Computed values

Task: estimate the DFT-LDA result for ordered InSe0.75S0.25 (space group Pm-3m, no. 221).
Answer: bulk modulus 66 GPa